First-principles data

- monoclinic IrCoSb2Te2 (space group P21): ωB97X (remark: doubtful: it includes the strain energy of another functional's geometry) energy of mixing from IrSbTe and CoSbTe in the P213 structure 10.41 meV/atom